crystal & space group & case & functional & N(E) within ~0.2 eV of EF [states/eV per atom] & spin polarization near EF [%] & maximum spin magnetic moment on a single atom [Bohr magnetons] \\
\hline
orthorhombic MnP(001) surface & Pnma, no. 62 & d_slab = 5.8 Å & GGA-PBE & 0.814 & -36.88 & 2.347 \\